Calculated properties

- SnS₂ (stannic sulfide) in P3̄m1, 1T polytype, in shear on (0001) along [-1100], other stresses relaxed: r2SCAN+rVV10 (remark: the indices depend on the axes' setting, which may be turned 180° about c from the usual one) gap between the layers (at 12.2% shear strain) 3.249 Å, gap between the layers (at 14% shear strain) 3.315 Å, gap between the layers (at 17.5% shear strain) 3.437 Å
- isolated Cr(ads) at step B (triangular microfacet) of Ru(0001): DFT-PBEsol (remark: functionals disagree on its spin) distance to the closest Ru atom at the foot of the step 2.39 Å, atoms-in-molecules (Bader) charge at the step foot 0.60 e, Hirshfeld local magnetic moment magnitude at the bottom of the step 2.58 μ_B
- α-cristobalite SiO₂(101) slab bearing 4.9 single silanols (≡Si-OH) per square nanometer of surface, band of the Si-O stretch of OH bonded to Si and Sn (one mode per cell) at the reacting site before the step Sn-O-H* + HfCl4 → Sn-O-HfCl3* + HCl (earlier: SnCl4 binds at O-H and loses Cl as HCl, then H2O replaces the grafted group's Cl with OH, releasing HCl (three times)), 1.6 nm² cell: DFT-PBEsol (remark: not checked against measurements) infrared intensity per cell for polarization perpendicular to the surface 38 km/mol
- solid Ni(C12H28NP2SeTe)2 (C12H28NP2SeTe has SMILES CC(C)P(=[Se])(N=P([Te-])(C(C)C)C(C)C)C(C)C), molecular crystal, space group P-1, 1 formula unit per primitive cell: r2SCAN+rVV10//rev-vdW-DF2 (remark: the same calculation in rev-vdW-DF2 missed its lab check on differences between like compounds; melting and decomposition are ignored; a very soft mode may overstate the entropy and pressure) log10 of the vapor pressure in Pa at 300 °C 0.3, log10 of the vapor pressure in Pa at 350 °C 1.8
- bare β-Si3N4(0001), C atom (in C12H9Co2O6; bonded to O and Co; C-O 1.14 Å, C-Co 1.77 Å; one of 3 alike) of reacted dicobalt hexacarbonyl tert-butylacetylene (split into C12H9Co2O6 (on N and Si) and H (on N)), coverage 0.67 per nm²: r2SCAN ΔSCF on r2SCAN+rVV10 geometries (remark: not checked against measurements; the surface is metastable, as it has a lower form; other products may be lower) initial-state part of the C 1s shift (relative to C bonded to O and Co in gaseous CCTBA, a mean over 6 such atoms) 0.03 eV
- clean (110) facet of RuO₂, ordered monolayer of the thiol C12H26S (R-SH → RS* + H*, R = dodecyl, H* on a surface anion): r2SCAN+rVV10 on rev-vdW-DF2 geometries (remark: this kind of calculation missed its lab check; r2SCAN+rVV10's magnetism here may be an artefact; at one density or more, a packing that reacted further is lower, so the layer may not last; at one density or more, without spin, though the layer may be magnetic) surface coverage that minimizes the energy per molecule (out of 2.55, 3.4 and 5.1) 2.55 molecules/nm²
- bare Ti(0001) slab, surface Ti atom (bonded to 9 Ti, and to N of the adsorbate; level with the adsorbate-free surface's top heavy atom) beside the adsorbed product of the step N2H4 → NHNH2* + H* (N2H4 dissociates at a bond to H), coverage 0.84 per nm²: r2SCAN ΔSCF on r2SCAN+rVV10 geometries (remark: its lab check passed, but had no case like this; the product may have lower forms) BE(Ti 2p3/2) relative to the Fermi edge with single-line experimental calibration 453.77 eV, ΔBE(Ti 2p3/2) vs. the substrate peak 0.04 eV, ΔBE_initial(Ti 2p3/2) vs. substrate peak 0.16 eV, final-state term of ΔEB(Ti 2p3/2) relative to the substrate peak -0.12 eV
- untwisted (0°) GaSe bilayer with AbbA BccB interlayer registry, under a vertical pressure of 8 GPa, sites lettered from the bottom, anions in capitals: rev-vdW-DF2 with spin-orbit coupling (remark: not checked against measurements) electrostatic potential offset Δφ of the upper layer relative to the lower (averaged over atomic positions) -62.7 mV
- amorphous InGaO_x (In/Ga = 1/1), O atom (neighbours Ga at 1.84 Å (which has 4 O), In at 2.08 Å (5 O), In at 2.14 Å (5 O); 3.66 Å from the defect) at an O vacancy (charge +2; the missing O was bonded to 1 In and 2 Ga; nearest metals Ga at 1.7 Å, Ga at 1.8 Å, In at 2.1 Å, Ga at 2.9 Å and Ga at 3.2 Å): r2SCAN ΔSCF (remark: not checked against measurements; a learned potential made the glass; includes a lasting rearrangement of the glass; without the cell's charged background, about 0.2 eV higher per unit of positive charge) O 1s core-level shift (CLS) from the mean O binding energy in the pristine film 0.24 eV
- H(ads) on Rh(211) with an existing CO coverage of 9.4 nm⁻², 1.07 nm² cell: rev-vdW-DF2 (remark: this method missed its lab check on clean surfaces) formation energy relative to H₂(g) -0.32 eV, ΔΔE_ads vs. clean surface (positive = weaker binding) 0.24 eV
- monoclinic HfO2 in P21/c, Si on Hf's site next to interstitial Cu, charge +2, spin 1/2, about C1 symmetry, nucleus: O with 1 Si at 1.80 Å, 1 Cu at 1.96 Å and 2 Hf at 2.26 to 2.31 Å, 1.96 Å from the atom with the most spin: DD-PBE0 on HSE06 geometries isotropic part of the ¹⁷O hyperfine tensor -41.6 MHz, electron–nuclear dipolar coupling constant T for ¹⁷O (A∥ = A_iso + 2T) -15.7 MHz, eQV_zz/h at the ¹⁷O nucleus 5.12 MHz, ∫(ρ↑ − ρ↓) dV over the atom's Voronoi cell 0.084 electrons
- bare W(110), C atom (in C5H7CuO2; bonded to O and 2 C, and to W of the surface) of the adsorbed product of the step Cu(acac)2 → Cu(acac)* + acac*, coverage 0.88 per nm²: r2SCAN on r2SCAN+rVV10 geometries (remark: the product may have lower forms) C Bader charge (ground state) 0.20 e, Bader atomic charge q(C) in the core-hole final state, hole charge counted -0.56 e, adsorbate's uptake of Bader electrons in response to core ionisation (overstates the charge transfer) 0.84